1. Ta₅Nb₃Co₈ in Cm, No. 8: vdW-DF2 (remark: doubtful: it includes the strain energy of another functional's geometry) energy relative to the composition-weighted average of TaCo and NbCo in their Cmcm forms -0.041 meV/atom
2. URhGa₅ in P4/mmm, No. 123: PBEsol+SOC DOS within ~0.4 eV of EF 0.916 states/eV per atom
3. Mg₂Pt₄AlSi₃ in P4̄m2, No. 115, neutral Al-on-Mg antisite defect, 40-atom simulation cell, with respect to the elemental phases: r2SCAN meta-GGA defect formation energy 1.15 eV
4. Zr₂NiCu in P2₁/m, No. 11, (010) slab, 8.3 Å thick: r2SCAN meta-GGA mean nearest-neighbour (NN) spacing 2.556 Å, slab thickness between the outermost nuclei 6.351 Å, shortest interatomic contact 2.515 Å
5. Sb₃AsTe₃ in C2/m, No. 12, neutral Sb vacancy (site 1 of 3), 42-atom simulation cell, with respect to the elemental phases: HSE06+D3(BJ) (remark: doubtful: it includes the strain energy of another functional's geometry) defect formation energy 1.91 eV
6. TaWSSe₃ in P6̄m2, No. 187: OFR2 DOS within ~0.4 eV of EF 0.398 states/eV per atom
7. Li5CuO4, (100) film, about 10 Å thick (on the ordered crystal's own axes), with K for the outermost Li: DFT (PBEsol) (remark: doubtful) CBM depth below vacuum 0.81 eV
8. TiW₃N₄ in Imm2, No. 44, neutral N vacancy (next to 2 Ti and 4 W), periodic cell with 32 atoms: HSE06 hybrid DFT DOS within ~0.4 eV of EF 0.279 states/eV per atom
9. hexagonal InGaO₃: optB88-vdW computed largest gap near EF 1.641 eV, computed HOMO-LUMO energy gap ΔEHL 1.641 eV [lab value: InGaO3 (β-Ga2O3 type, C2/m): band gap 3.3 eV (approximate)]
10. NiBiAsO5 in P-1: HSEsol computed largest gap near EF 4.113 eV, computed HOMO-LUMO energy gap ΔEHL 4.113 eV, maximum local spin moment 1.745 μ_B
11. HfTiSi in P4/nmm, No. 129, (101) slab, 9.9 Å thick: DFT (PBEsol) E_surf 2.78 J m⁻²
12. copper germanium sulfide (Cu₂GeS₃) in Imm2, No. 44, Bi atom occupying a S lattice site (next to 2 Cu and 2 Ge), on 1 of 15 sublattice sites: DFT (PBEsol) DOS within ~0.4 eV of EF 0.198 states/eV per atom
13. BaPtGa3 in I4mm, (100) surface, 13.4 Å film: r²SCAN-L (remark: doubtful: it includes the strain energy of another functional's geometry) E_surf 0.78 J m⁻²
14. magnesium orthovanadate (Mg₃V₂O₈) in Cmce, No. 64, Cr atom occupying a Mg lattice site (site 1 of 2), on 1 of 6 sublattice sites: r²SCAN+rVV10 computed largest gap near EF 1.531 eV, computed HOMO-LUMO energy gap ΔEHL 0.000 eV [lab value: undoped Mg3V2O8 (Cmce): optical gap 3.85 eV (fundamental absorption boundary, optical absorption)]
15. rock-salt gallium arsenide in Fm3̄m, No. 225: rSCAN computed electronic band gap 0.00 eV [lab value: GaAs (phase not stated): band gap 1.4 eV (cesiated surface)]
16. W₂CoPt₅ in Amm2, No. 38: MACE-MPA-0 (machine-learned potential) formation enthalpy -0.21 eV per atom